Within r²SCANh, Mg31Ti8SnN32 (space group No. 1) is found to have a magnetization M of 0.00 μB per atom. Within r²SCAN+rVV10, SiPSe (space group No. 14) is found to have a magnetization M of 0.00 μB per atom.